Simulation summary

## 2H-YCuO2, under 3 GPa pressure
LDA results
calculated band gap: 2.77 eV
lab value: YCuO2 (phase not stated) at ambient pressure: optical gap 3.5 eV